Simulation summary

According to DFT (PBEsol), the (11-20) surface of hexagonal Al2 I1 La2 (P63/mmc) (4.4 Å film) has a mean nearest-neighbor separation of 2.927 Å, a slab thickness between the outermost nuclei of 2.280 Å and a minimum nearest-neighbour distance of 2.577 Å.
At the r2SCAN meta-GGA level, the (100) surface of SnSiO4 (P-421m) (6.8 Å film) shows a mean nearest-neighbor separation of 1.740 Å, a slab thickness between the outermost nuclei of 6.460 Å and a minimum nearest-neighbour distance of 1.634 Å.
At the DFT (PBEsol) level, the (11-20) surface of hexagonal C1 Si1 (P63/mmc) (5.7 Å film) shows a mean nearest-neighbor separation of 1.868 Å, a slab thickness between the outermost nuclei of 5.479 Å and a minimum nearest-neighbour distance of 1.868 Å.
According to PBE+D3(BJ), a sheet of Bi2SSeTe (R3m) (2 layers) has a mean nearest-neighbor separation of 2.943 Å, a geometric thickness (center to center of the outermost atoms) of 16.58 Å and an average layer spacing d_avg of 9.637 Å.
According to DFT (PBEsol), the (010) surface of monoclinic ordered NiGe0.5Si0.5 (P21/m) (3.4 Å film) has a mean nearest-neighbor separation of 2.237 Å, a slab thickness between the outermost nuclei of 3.064 Å and a minimum nearest-neighbour distance of 2.200 Å.
At the DFT (PBEsol) level, the (001) surface of orthorhombic N3 Sc2 Y1 (Immm) (19.5 Å film) shows a mean nearest-neighbor separation of 2.206 Å, a slab thickness between the outermost nuclei of 17.83 Å and a minimum nearest-neighbour distance of 2.122 Å.
At the DFT (PBEsol) level, the (11-20) surface of δ-WN (P-6m2) (8.5 Å film) shows a mean nearest-neighbor separation of 2.123 Å, a slab thickness between the outermost nuclei of 6.987 Å and a minimum nearest-neighbour distance of 2.084 Å.
At the DFT-LDA level, the (100) surface of MnP-type NiGe (5.2 Å film) shows a mean nearest-neighbor separation of 2.301 Å, a slab thickness between the outermost nuclei of 4.632 Å and a minimum nearest-neighbour distance of 2.265 Å.
According to r2SCAN meta-GGA, the (010) surface of monoclinic ordered TiNiGe0.5Si0.5 (P21/m) (7.3 Å film) has a mean nearest-neighbor separation of 2.362 Å, a slab thickness between the outermost nuclei of 5.985 Å and a minimum nearest-neighbour distance of 2.238 Å.
At the DFT (PBEsol) level, the (110) surface of cubic Ca1 Cl2 (Fm-3m) (9.4 Å film) shows a mean nearest-neighbor separation of 2.729 Å, a slab thickness between the outermost nuclei of 7.261 Å and a minimum nearest-neighbour distance of 2.679 Å.
At the DFT (PBE) level, the (110) surface of CoNiAl2 (P4/mmm) (8.2 Å film) shows a mean nearest-neighbor separation of 2.443 Å, a slab thickness between the outermost nuclei of 6.311 Å and a minimum nearest-neighbour distance of 2.397 Å.
According to DFT (PBEsol), a (001) slab of B1 Cr1 (about 9 Å thick, with Nb for the outermost Cr) has a mean nearest-neighbor separation of 1.953 Å, a geometric thickness (center to center of the outermost atoms) of 7.687 Å and a distance from a substituted site to the nearest host atom in the film of 2.221 Å.
At the DFT (PBEsol) level, the (010) surface of monoclinic Ag1 Co2 Cu1 (Cm) (3.9 Å film) shows a mean nearest-neighbor separation of 2.366 Å, a slab thickness between the outermost nuclei of 2.849 Å and a minimum nearest-neighbour distance of 2.154 Å.
According to DFT (PBE), the (11-20) surface of rosiaite (PbSb2O6) (10.8 Å film) has a mean nearest-neighbor separation of 2.034 Å, a slab thickness between the outermost nuclei of 10.36 Å and a minimum nearest-neighbour distance of 1.896 Å.
According to DFT (PBE), the (100) surface of tetragonal Co1 Ni1 Si6 V1 (I4mm) (3.6 Å film) has a mean nearest-neighbor separation of 2.349 Å, a slab thickness between the outermost nuclei of 2.376 Å and a minimum nearest-neighbour distance of 2.263 Å.
According to DFT (PBEsol), the (100) surface of tetragonal Al1 As2 Ga2 N1 (I-4m2) (3.7 Å film) has a mean nearest-neighbor separation of 2.144 Å, a slab thickness between the outermost nuclei of 3.880 Å and a minimum nearest-neighbour distance of 1.847 Å.
According to PBE+D3(BJ), an ultrathin sheet of rhombohedral ordered In0.5Ga0.5S (R3m) (2 layers) has a mean nearest-neighbor separation of 2.447 Å, a geometric thickness (center to center of the outermost atoms) of 12.86 Å and an average layer spacing d_avg of 7.918 Å.
At the PBE+D3(BJ) level, an ultrathin sheet of 3R-NbS2 (R3m) (2 layers) shows a mean nearest-neighbor separation of 2.468 Å, a geometric thickness (center to center of the outermost atoms) of 9.075 Å and an average layer spacing d_avg of 5.937 Å.
At the DFT-LDA level, the (110) surface of SiO2 (I-4) (12.3 Å film) shows a mean nearest-neighbor separation of 1.600 Å, a slab thickness between the outermost nuclei of 11.05 Å and a minimum nearest-neighbour distance of 1.522 Å.
According to DFT (PBEsol), the (110) surface of tetragonal ordered Hf0.8Ti0.2N (I4/mmm) (8.9 Å film) has a mean nearest-neighbor separation of 2.130 Å, a slab thickness between the outermost nuclei of 6.827 Å and a minimum nearest-neighbour distance of 2.018 Å.
At the DFT (PBE) level, the (010) surface of monoclinic ordered Hg0.25Zn0.75S (Cm) (7.9 Å film) shows a mean nearest-neighbor separation of 2.327 Å, a slab thickness between the outermost nuclei of 6.525 Å and a minimum nearest-neighbour distance of 2.267 Å.
At the PBE+D3(BJ) level, an ultrathin sheet of trigonal Ge1 S1 Se1 (P3m1) (2 layers) shows a mean nearest-neighbor separation of 2.478 Å, a geometric thickness (center to center of the outermost atoms) of 8.859 Å and an average layer spacing d_avg of 5.987 Å.
At the DFT (PBE) level, the (001) surface of monoclinic Co1 Pd1 Si2 (P21) (9.3 Å film) shows a mean nearest-neighbor separation of 2.348 Å, a slab thickness between the outermost nuclei of 8.184 Å and a minimum nearest-neighbour distance of 2.278 Å.
At the DFT (PBEsol) level, the (110) surface of cubic Co1 In1 (Pm-3m) (17.4 Å film) shows a mean nearest-neighbor separation of 2.631 Å, a slab thickness between the outermost nuclei of 15.61 Å and a minimum nearest-neighbour distance of 2.549 Å.